* LiPaN2 (space group I4_1/amd), partner: Mg(0001): r2SCAN+rVV10 work of adhesion to Mg(0001) (r2SCAN+rVV10) 0.89 J/m^2, ratio of work of adhesion to work of cohesion for the interface with Mg(0001) (DFT, r2SCAN+rVV10) 0.63, interface energy with Mg(0001) (r2SCAN+rVV10) 0.98 J/m^2
* calcium fluoride (111) deposited on yttrium fluoride (101): r2SCAN+rVV10 work of separation (WoS) 0.874 J/m^2, shortest interatomic distance across the interface 2.21 Å, interface dipole Δ -0.595 eV
* beta-tridymite SiO2 (space group P63/mmc): DD-r2SCANH computed band gap Eg 10.45 eV [observed: SiO2 (amorphous, fused silica): band gap 8.9 eV]
* hafnium nitride (100)/AlInP2(112) [zincblende (110)] interface: r2SCAN+rVV10 with HSE06 band edges (remark: this method failed a lab check: a barrier's change between two metals on one substrate) electron injection barrier 1.38 eV, hole injection barrier 0.804 eV
* Fm-3m ScSe(100) on Fm-3m KF(100), fit 2: r2SCAN+rVV10 shortest interatomic distance across the interface 2.14 Å, interface dipole Δ 3.21 eV
* titanium nitride (100) deposited on dihafnium silicide (001): r2SCAN+rVV10 work of separation (WoS) 3.28 J/m^2, shortest interatomic distance across the interface 2.24 Å, work function of TiN minus that of Hf2Si -1.52 eV
* Fm-3m Cu(111) on C2/m Ga2O3(100): r2SCAN+rVV10 (remark: this method failed a lab check: work of separation) work of separation (WoS) 0.818 J/m^2
* Ni4Zn2Si (space group P4/mmm): r2SCAN volumetric mass density 7.88 g cm⁻³, E_compound − E_competing phases 93 meV atom⁻¹, cohesive energy (E_coh) 4.02 eV/atom, N(EF) 0.25 per eV per atom
* interface of Ge0.75Si0.25 with Ge0.625Si0.375, (001) orientation, at the in-plane lattice constant of Si0.75Ge0.25: HSE06 + SOC CBO (Ge0.625Si0.375 − Ge0.75Si0.25) -0.0465 eV, VBO (Ge0.75Si0.25 − Ge0.625Si0.375) 0.133 eV, computed band gap Eg of Ge0.75Si0.25 0.728 eV, computed band gap Eg of Ge0.625Si0.375 0.814 eV
* NaErS2(10-14) deposited on lithium fluoride (100): r2SCAN+rVV10 work of separation (WoS) 0.425 J/m^2, shortest interatomic distance across the interface 2.38 Å, interface dipole Δ 1.36 eV
* nickel(001)–niobium pentoxide (100) interface: r2SCAN+rVV10 (remark: this method failed a lab check: a work of adhesion's change between two substrates) interfacial cleavage energy 1.47 J/m^2, min(W_sep, 2γ_metal) 1.47 J/m^2, contact angle θ 120 degrees
* bismuth oxybromide (001) grown on antimony trisulfide (100): r2SCAN+rVV10 with HSE06 band edges VBO (BiOBr − Sb2S3) -2.01 eV, CBO (BiOBr − Sb2S3) -1.00 eV